With DD-r2SCAN, we obtain for a Mo interstitial (Moᵢ) in m-HfO₂ (net spin 1 μB at charge +5 and 2 μB at charge +4) (remark: the spin is unsure; an unsure charge correction; such values missed their lab check) an E_rel (q = +5, from the q = +4 geometry) of 0.97 eV, a Huang-Rhys parameter for charge state +5, from the relaxed geometry of charge state +4 of 21, an effective vibrational quantum ħΩ at charge +5 along the generalized coordinate Q between charge states +5 and +4 of 40 meV, an E_rel (q = +4, from the q = +5 geometry) of 1.00 eV, a Huang-Rhys parameter for charge state +4, from the relaxed geometry of charge state +5 of 22 and an effective vibrational quantum ħΩ at charge +4 along the generalized coordinate Q between charge states +5 and +4 of 39 meV.
Calculations on an O atom (bonded to 2 In, 1 Ga and 1 Zn; 3.00 Å from the defect) at interstitial H (charge +1; as a hydroxyl; nearest metals Ga at 2.4 Å, Ga at 2.6 Å, Zn at 2.6 Å, Zn at 2.9 Å and Ga at 3.0 Å) in low-density amorphous InGaZnO₄ (5.53 g/cm³) with DFT-r2SCAN (remark: such values missed their lab check; a learned potential made the glass) yield a ¹⁷O C_Q of -1.11 MHz and a quadrupole asymmetry parameter η of 0.50.
Calculations on the O-Ti pair (Oᵢ–Ti_In) in bixbyite In₂O₃ (in its lowest form at each charge) with DFT-HSE06 (remark: not checked against measurements) yield a trace of the relaxation volume tensor for q = -1, E_F at the VBM of 3.4 Å^3, a defect relaxation volume in charge state -1 at E_F = E_CBM of -2.5 Å^3, a lowest (most negative or least positive) strain derivative of the formation energy among defect orientations, (001) biaxial tension, charge state -1, Fermi level at the valence band maximum of -63 meV/%, a maximum dE_f/dε over defect orientations for biaxial tensile strain in the (001) plane, q = -1, E_F at the VBM of -21 meV/%, a dE_f/dε for uniaxial stress ∥ [110] (ε > 0 in tension, q = -1, E_F = E_VBM, min. over orientations) of -67 meV/% and a formation energy change per unit tensile strain under [110] uniaxial stress, highest value over orientations, q = -1, E_F at the valence band maximum of 49 meV/%.
Calculations on the gas-phase dissociation InEt2⁻ → InEt + C2H5⁻ with ωB97M-V//ωB97X-D3(BJ) (remark: not checked against measurements) yield a dissociation energy D_0 of 2.45 eV.
Calculations on the aqueous-phase Si-O bond-breaking reaction between the HF₂⁻ anion and Si(OH)₃-OH (no further explicit waters, etchant at 1 mol/L, associative path) with PBE0-D3(BJ)/SMD//B3LYP-D4 (remark: this method missed its lab check; the change with temperature is unreliable; with so few waters the separated reactants lie too high, so the etchant seems too reactive) yield a base-10 logarithm of the per-bond Eyring rate in s⁻¹ at 80 °C and an etchant concentration of 1 mol L⁻¹ of 6.1.
Calculations on a surface Ru atom (bonded to 6 Al and 4 Ru, and to Cl of the adsorbate; 0.1 Å above the adsorbate-free surface's top heavy atom; one of 2 alike) beside reacted AlMeCl2 (split into CH3AlCl (on Ru) and Cl (on Al and Ru)) on bare, unpassivated (110) RuAl (coverage 1.00 per nm²) with r2SCAN ΔSCF on r2SCAN+rVV10 geometries (remark: its lab check passed, but had no case like this; other products may be lower) yield a ΔBE(Ru 3d5/2) vs. the substrate peak of -0.05 eV, an initial-state Ru 3d5/2 chemical shift referenced to the substrate signal of 0.09 eV and a Ru 3d5/2 XPS shift due to final-state effects, measured from the substrate's own peak of -0.14 eV.
Calculations on the reaction Ru(cymene)(chd) → C16H21Ru* + H* (by C-H scission; Ru(cymene)(chd) = (1,3-cyclohexadiene)(p-cymene)ruthenium) at a full inhibitor layer of acetylacetone (enol) (bound by Hacac → C5H7O2* + ½ H2; 2.5 per nm²) on bare Ru(0001) (1.57 nm² cell, gas at 10 Pa) with transition-state theory on optB88-vdW//r2SCAN+rVV10 (remark: not checked against measurements; a by-product's leaving isn't counted; a spectator ligand has slipped on or left its metal; assumes that the H is carried off; other bonds change too; the inhibitors move aside, over an unknown barrier; with estimated vibrations) yield a log₁₀ of the net reaction rate per surface site (s⁻¹) at 150 °C, side reactions ignored of -9.9, a log₁₀ of the net reaction rate per surface site (s⁻¹) at 250 °C, side reactions ignored of -8.6 and a log₁₀ of the net reaction rate per surface site (s⁻¹) at 350 °C, side reactions ignored of -7.6.
With ωB97M-V/C-PCM//B3LYP-D4, we obtain for Si–Si bond rupture in aqueous medium with HF as the etching species (silicon represented by the cluster Si(SiH₃)(OH)₂–SiH₃) (3 further explicit waters, etchant at 1 mol/L, associative path) (remark: this method missed its lab check; the change with temperature is unreliable) a base-10 logarithm of the per-bond Eyring rate in s⁻¹ at 80 °C and an etchant concentration of 1 mol L⁻¹ of -0.7.